Simulation summary

formula & system & theory & remark & result \\
\hline
cleavage of the Si–Ge bond by aqueous OH⁻ in the Si(OH)2F-GeH3 cluster model of SiGe & 1 M etchant, 3 more waters treated explicitly, associative channel & ωB97M-V/SMD//B3LYP-D4 & this method missed its lab check; ωB97M-V's barriers for Ge and SiGe are far above those from measured etch rates & activation free energy at 25 °C (largest rise from the reactants or any earlier minimum) 51.3 kJ/mol; per-bond log10 TST rate (rate in s⁻¹) for 1 M etchant at T = 25 °C 3.8; log10 of the bimolecular Eyring rate constant per bond (L mol⁻¹ s⁻¹, 25 °C, dilute limit) 7.8 \\
Si–Ge bond scission in aqueous SiH2(OH)-GeH3, a molecular model of SiGe, by H2O with the aid of H3PO4 & 3 additional explicit water molecules, 1 M etchant, direct pathway without adduct formation & ωB97M-V/SMD//B3LYP-D4 & this method missed its lab check; ωB97M-V's barriers for Ge and SiGe are far above those from measured etch rates & activation free energy at 25 °C (largest rise from the reactants or any earlier minimum) 98.2 kJ/mol; per-bond log10 TST rate (rate in s⁻¹) for 1 M etchant at T = 25 °C -4.4; log10 of the bimolecular Eyring rate constant per bond (L mol⁻¹ s⁻¹, 25 °C, dilute limit) -4.4 \\
aqueous-phase HOCl oxidation of the Si(SiH3)(OH)2-SiH3 cluster model of Si at its Si-Si bond & 3 additional explicit water molecules, 1 M etchant, stepwise oxidation, alternative to the lowest pathway found & ωB97M-V/SMD//B3LYP-D4 & this method missed its lab check; only the oxidant's O transfer was searched, and its Cl transfer may be much faster & activation free energy at 25 °C (largest rise from the reactants or any earlier minimum) 86.8 kJ/mol \\
aqueous cleavage of the Si-As bond of SiF3-AsH2 (a cluster model of arsenic-doped silicon) by HF & 1 M etchant, 3 more waters treated explicitly, associative channel & LC-ωPBE-D3(BJ)/SMD//B3LYP-D4 & this method missed its lab check & activation free energy at 25 °C (largest rise from the reactants or any earlier minimum) 43.4 kJ/mol; per-bond log10 TST rate (rate in s⁻¹) for 1 M etchant at T = 25 °C 5.2 \\
the aqueous cleavage of the Si-Ge bond of Si(GeH3)(OH)2-GeH3 (a cluster model of SiGe) by OH⁻ & 2 further explicit waters, etchant at 1 mol/L, associative path & r2SCAN-D4/SMD//B3LYP-D4 & this method missed its lab check; ωB97M-V's barriers for Ge and SiGe are far above those from measured etch rates & activation free energy at 25 °C (largest rise from the reactants or any earlier minimum) 55.7 kJ/mol; per-bond log10 TST rate (rate in s⁻¹) for 1 M etchant at T = 25 °C 3.0 \\
aqueous cleavage of the Si-O bond of Si(CH2CH2CF3)(OH)2-OSiH3 (a cluster model of a low-k film or a silane's monolayer) by HF2⁻ & 1 M etchant, 3 more waters treated explicitly, associative channel & ωB97M-V/SMD//B3LYP-D4 & this method missed its lab check & activation free energy at 25 °C (largest rise from the reactants or any earlier minimum) 52.2 kJ/mol; per-bond log10 TST rate (rate in s⁻¹) for 1 M etchant at T = 25 °C 3.7; log10 of the bimolecular Eyring rate constant per bond (L mol⁻¹ s⁻¹, 25 °C, dilute limit) 3.7 \\
cleavage of the Si–O bond by aqueous HF2⁻ in the SiF3-OSi(OH)3 cluster model of SiO2 & 1 M etchant, 6 more waters treated explicitly, associative channel & ωB97M-V/C-PCM//B3LYP-D4 & this method missed its lab check & effective activation Gibbs energy at 25 °C (maximum rise above the lowest preceding minimum, reactants and off-path minima included) 27.3 kJ/mol; per-bond log10 TST rate (rate in s⁻¹) for 1 M etchant at T = 25 °C 8.0 \\
the aqueous cleavage of the Ti-N bond of TiF3-NH2 (a cluster model of the oxidised surface of a nitride of Ti) by HF & 3 further explicit waters, etchant at 1 mol/L, a path on which the metal first binds the new group & r2SCAN-D4/SMD//B3LYP-D4 & this method missed its lab check; the metal has fewer neighbors than in many solids, so may react far more easily than its film; the metal may hold too few waters; ωB97M-V's barriers on metals are below measured ones & activation free energy at 25 °C (largest rise from the reactants or any earlier minimum) 60.2 kJ/mol; per-bond log10 TST rate (rate in s⁻¹) for 1 M etchant at T = 25 °C 2.3 \\
the aqueous cleavage of the Si-Si bond of Si(SiH3)(OH)2-SiH3 (a cluster model of silicon) by water & 6 further explicit waters, in pure water, associative path & r2SCAN-D4/SMD//B3LYP-D4 & this method missed its lab check & activation free energy at 25 °C (largest rise from the reactants or any earlier minimum) 71.9 kJ/mol; log10(k_Eyring/s⁻¹) per bond at 25 °C in pure water 0.2 \\
aqueous oxidation of the Si-P bond of SiH2(OH)-PH2 (a cluster model of phosphorus-doped silicon) by H2O2 with F⁻ & microsolvated with 3 more H2O, 1 mol/L etchant, pre-formed etchant complex, alternative route, oxidation in several steps & r2SCAN-D4/SMD//B3LYP-D4 & this method missed its lab check & activation free energy at 25 °C (largest rise from the reactants or any earlier minimum) 39.7 kJ/mol \\
aqueous reaction in which HF breaks the Ge-Ge bond of the Ge model cluster Ge(GeH3)(OH)F-GeH3 & 1 M etchant, 3 more waters treated explicitly, associative channel & PBE0-D3(BJ)/SMD//B3LYP-D4 & this method missed its lab check; ωB97M-V's barriers for Ge and SiGe are far above those from measured etch rates & activation free energy at 25 °C (largest rise from the reactants or any earlier minimum) 140.8 kJ/mol; per-bond log10 TST rate (rate in s⁻¹) for 1 M etchant at T = 25 °C -11.9 \\
cleavage of the Ti–O bond by aqueous OH⁻ in the TiF3-OTi(OH)3 cluster model of TiO2 & 3 additional explicit water molecules, 1 M etchant, hydrolysis & r2SCAN-D4/SMD//B3LYP-D4 & this method missed its lab check; rough, as its top isn't a saddle; the metal has fewer neighbors than in many solids, so may react far more easily than its film; the metal may hold too few waters; ωB97M-V's barriers on metals are below measured ones; forms with a further bridge, which can be much lower, were left out & activation free energy at 25 °C (largest rise from the reactants or any earlier minimum) 30.4 kJ/mol; per-bond log10 TST rate (rate in s⁻¹) for 1 M etchant at T = 25 °C 7.5 \\